Calculated properties

HSE gives a La-for-Ba substitution (site 2 of 3) in Ba5Ga in #123 (1 in 20) a density of states within about 0.4 eV of the Fermi level of 1.159 states/eV per atom.
r²SCAN+rVV10 predicts that a neutral Sr-on-Ti antisite in Sr2TiPd3As4 in #115 (40-atom cell) has a density of states within about 0.4 eV of the Fermi level of 0.317 states/eV per atom.
r²SCAN predicts that a neutral Sn-on-Ga antisite in La5Ga2Sn in I4/mcm (32-atom cell) has a density of states within about 0.4 eV of the Fermi level of 0.960 states/eV per atom.
GGA-PBEsol gives Sn substituting for Zr in Zr3Ag3S8 in R-3m (1 in 6) a density of states within about 0.4 eV of the Fermi level of 0.252 states/eV per atom.
r²SCAN gives a neutral vacant Ti site in Ca2TiVO6 in #12 (40-atom cell) a density of states within about 0.4 eV of the Fermi level of 0.000 states/eV per atom, a net spin moment of the cell of 0.000 μB and a largest spin moment on one atom of 0.000 μB.
HSE gives IrNi in #166 a density of states within about 0.4 eV of the Fermi level of 0.805 states/eV per atom.
HSE predicts that a neutral Ge vacancy (site 2 of 11) in SnGe11 in Pm (24-atom cell) (remark: doubtful: a label or description may not fit the structure that was computed) has a density of states within about 0.4 eV of the Fermi level of 0.127 states/eV per atom.
r²SCAN+D3(BJ) gives a neutral vanadium-on-Pt antisite (site 5 of 5) in TaVPt14 in #123 (32-atom cell) a density of states within about 0.4 eV of the Fermi level of 0.824 states/eV per atom, a spin polarisation near the Fermi level of 18.17 % and a largest spin moment on one atom of 1.508 μB.